Task: estimate the rev-vdW-DF2 result for ordered Cd₀.₅Zn₀.₅S₀.₅Se₀.₅ (P-6m2).
Answer: volume 27.0 A^3/atom

Task: estimate the SevenNet-l3i5 (machine-learned potential) result for Hf1 O9 Pb3 Ti2 (Cmmm).
Answer: softest optical mode frequency at q = 0 (negative if unstable) -195.9 1/cm